compound  space group  case  functional  remark  result
orthorhombic RuB2  -  Ti dopant on a Ru site (TiRu), 1 in 8  r2SCAN  -  lattice constant a 2.886 Å; lattice constant b 4.609 Å; lattice constant c 4.057 Å; mean distance from the doped site to its 8 nearest neighbours 2.227 Å; change in volume per atom 0.197 %
Ga2Al4N3P3  Cm  neutral antisite P on the Ga sublattice (PGa) (4-fold site), 24-atom cell  r2SCAN  doubtful: the result may have an error that comes from the set-up or the analysis  mean outward shift of the defect site's first shell of neighbours 0.304 Å
TiCoAs  Pnma  -  vdW-DF-cx  -  calculated band gap 0.0 eV
Ga4B3As7  Cm  Zn dopant on a Ga site (ZnGa) (site 3 of 4), 1 in 12  r2SCAN  -  calculated gap between filled and empty levels 0.000 eV